Calculated properties

* IrCu2Al3 [Cmmm], (100) surface, 6.3 Å film: GGA-PBE work function φ 4.8 eV
* Mo5Ge3 [I4/mcm], In substituting for Ge (next to 2 Ge and 8 Mo), 8.33% In: GGA-PBE a-axis lattice constant 9.948 angstrom, unit-cell edge length c 5.018 angstrom, average distance from the dopant site to its 10 nearest neighbors 2.753 angstrom, relative variation of the volume per atom 1.622 %
* VCr₂O₆ [P4₂/mnm, No. 136], (001) surface, 4.3 Å film: GGA-PBEsol mean nearest-neighbour distance 1.803 angstrom, distance between the top and bottom atomic planes of the slab 2.812 angstrom, minimum interatomic distance 1.784 angstrom
* NbW [Cmmm, No. 65], (010) surface, 20.5 Å film: GGA-PBE work function φ 4.6 eV
* ordered Mg₀.₅Zn₀.₅Al₂O₄ [F4̄3m, No. 216]: rSCAN volume 9 Å³/atom
* LiAg2 [P-3m1]: SCAN electronic density of states near the Fermi level (within about 0.2 eV) 0.268 states/eV per atom, avg. Fermi velocity vF 11.61 10⁵ m/s
* NiAs-type CrTe, (112̄0) surface, 4.0 Å film: GGA-PBE work function φ 4.2 eV
* ordered VSn₀.₅Ge₀.₅H [Pmm2, No. 25]: GGA-PBE electronic density of states near the Fermi level (within about 0.4 eV) 0.617 states/eV per atom, mixing energy relative to VSnH and VGeH in the P6̄m2 structure 30.14 meV atom⁻¹